First-principles data

compound  symmetry  case  theory  remark  ballistic conductance per width (Fermi level shifted by -0.2 eV) [G₀/nm]  ballistic conductance per width (Fermi level shifted by -0.1 eV) [G₀/nm]  ballistic conductance per width (Fermi level shifted by +0.1 eV) [G₀/nm]  ballistic conductance per width (Fermi level shifted by +0.2 eV) [G₀/nm]
molybdenum silicide (MoSi2)  I4/mmm  unsupported 0.68-nm-thick nanosheet with (110) faces, made, 3 atomic layers, with 5.6 H atoms/nm² adsorbed in an ordered layer on the top face, 300 K, current along [1-10]  r²SCAN  not checked against measurements  4.66  3.56  3.23  4.52